Calculated properties

With r²SCAN, we obtain for beryllium copper sulfide (BeCuS₂) (space group P4̄m2, #115) (remark: doubtful: the cell and its end members may not have kept one structure) an alloy formation enthalpy from the F4̄3m parent compounds BeS and CuS of 57.80 meV per atom.
Calculations on beryllium copper sulfide (Be₃CuS₄) (space group P4̄3m, #215) with HSE (remark: doubtful: it includes the strain energy of another functional's geometry) yield an alloy formation enthalpy from the F4̄3m parent compounds BeS and CuS of 88.50 meV per atom.